Computed values

crystal, space group, functional, result
Ca₃Pa₂PuP₆, #12, r²SCAN, shortest Pa–P distance 2.78 Å; shortest Pu–P distance 2.87 Å; shortest Ca–P distance 2.90 Å
Sr₃Ge₃Si, #12, r²SCAN, 4s-projected electron count per Ge site in the occupied bands 1.6; occupied Ge 4s band centre relative to EF -8.49 eV; 4p-projected electron count per Ge site in the occupied bands 3.4; occupied Ge 4p band centre relative to EF -2.61 eV; 3p-projected electron count per Si site in the occupied bands 3.0; occupied Si 3p band centre relative to EF -3.78 eV
GdLuHg₂, #123, r²SCAN, N_5d(EF) of Gd in states/(eV·Gd atom) 1.43; N_4f(EF) of Gd in states/(eV·Gd atom) 0.042; N_5d(EF) of Lu in states/(eV·Lu atom) 0.88; N_4f(EF) of Lu in states/(eV·Lu atom) 0.001; N_5d(EF) of Hg in states/(eV·Hg atom) 0.035
Tl2LaAcS4, P2/m, r²SCAN, r2SCAN Eg w/o SOC 2.33 eV
YNi₃P₂, #12, r²SCAN, interband part of Im ε(ω) at a photon energy of 0.5 eV 65; interband part of Im ε(ω) at a photon energy of 0.75 eV 46; interband part of Im ε(ω) at a photon energy of 1 eV 31; interband part of Im ε(ω) at a photon energy of 1.25 eV 20; interband part of Im ε(ω) at a photon energy of 1.5 eV 14; interband part of Im ε(ω) at a photon energy of 2 eV 13
Y3AlSe2, Immm, r²SCAN+rVV10, average QTAIM atomic volume of Y 16.9 Å³; average QTAIM atomic volume of Al 35.2 Å³; average QTAIM atomic volume of Se 31.5 Å³
LaPtAuSn₂, #11, r²SCAN, N_5d(EF) of La in states/(eV·La atom) 0.52; N_4f(EF) of La in states/(eV·La atom) 0.11; N_5d(EF) of Pt in states/(eV·Pt atom) 0.16; N_5d(EF) of Au in states/(eV·Au atom) 0.077; N_5s(EF) of Sn in states/(eV·Sn atom) 0.039; N_5p(EF) of Sn in states/(eV·Sn atom) 0.30
ErCuSn, #194, r²SCAN, ρλ along the worst axis 40.5 ×10⁻¹⁶ Ω m²
KRuH₂Cl₈, #2, r²SCAN+rVV10, maximum spin moment within an atomic sphere 1.74 Bohr magnetons
Fe₂CoZnC, #12, r²SCAN, "Drude plasma frequency 1.50 eV; √⟨v_F²⟩ 1.72 ×10⁵ m/s; electrical resistivity times electron MFP 41.4 ×10⁻¹⁶ Ω m²; minimum plasma frequency 1.28 eV; ωp,max 1.75 eV; figure of merit ρλ along the optimal transport axis 31.1 ×10⁻¹⁶ Ω m²"
BaScSb, #139, r²SCAN+rVV10, density of states at the Fermi level with spin-orbit coupling 0.65 per eV per atom
La₂Pt₄AuGe₃, #115, r²SCAN, interband part of Im ε(ω) at a photon energy of 0.5 eV 61; interband part of Im ε(ω) at a photon energy of 0.75 eV 45; interband part of Im ε(ω) at a photon energy of 1 eV 33; interband part of Im ε(ω) at a photon energy of 1.25 eV 22; interband part of Im ε(ω) at a photon energy of 1.5 eV 18; interband part of Im ε(ω) at a photon energy of 2 eV 11
Ca₂PdAg, #11, r²SCAN, elastic tensor component C44 27.7 GPa; elastic tensor component C55 17.6 GPa; elastic tensor component C66 27.9 GPa; elastic tensor component C15 5.1 GPa; elastic tensor component C25 -0.1 GPa; elastic tensor component C35 1.2 GPa
SrCu2Al3, Cmcm, r²SCAN, R at λ = 450 nm 60 %; R at λ = 550 nm 59 %; R at λ = 633 nm 57 %; R at λ = 650 nm 57 %
Fr₂(O₂)F₆, #1, r²SCAN, average volume per atom 21.2 A^3/atom
CaGe₂NbO₇, #5, r²SCAN, mean Nb spin magnetic moment including the spin polarization it induces 1 Bohr magnetons